Computed values

Compound, Case, Theory, Remark, Interstitial segregation energy with respect to bulk NiAl (negative if segregation is exothermic) [eV]
N interstitial at the Σ3 (111)[11̄0] symmetric tilt grain boundary in CsCl-type NiAl, "ground-state interstitial site, Γ = 1/0.57 atoms/nm²", r2SCAN, not checked against measurements, -1.22